Sc₃InO₂ in No. 59 was studied in r²SCAN, where its ωp,mid/ωp,max (principal values) equals 0.54, its solar absorption efficiency of a flat surface equals 52 %, its visible light transmittance of a film 10 nm thick equals 25 %, its LSPR quality factor −ε′/ε″ (λ = 633 nm) equals 0.00, its optical reflectivity at a wavelength of 633 nm equals 46 % and its variation of reflectance R with polarisation at 633 nm equals 5 points.
Within r²SCAN, Be₂GeS₄ in No. 121 is found to have a V/N of 17.6 Å^3/atom.
Bi₃TaO₇ in No. 20 was studied in the Bethe-Salpeter equation (on r2SCAN's bands), where its Bethe-Salpeter binding energy Eb of the first singlet exciton equals 0.261 eV, its singlet–triplet energy gap ΔEST equals 92.8 meV, its lowest bright exciton oscillator strength for optimally polarised light equals 0.5 per nm³, its total oscillator strength density of the lowest-lying bright exciton equals 0.16 per nm³, its E(first non-dark singlet) − E(S1) equals 0.000 meV and its splitting between the lowest singlet and the lowest bright exciton equals 0.000 meV.
Within HSE06 with independent particles, at long wavelengths, PbSnS2 in R3m (wavelength: 248) is found to have a HSE06 independent-particle refractive index in the long-wavelength limit of 3.88 and a Δn(ω→0) (IPA on HSE06 bands) of 0.034.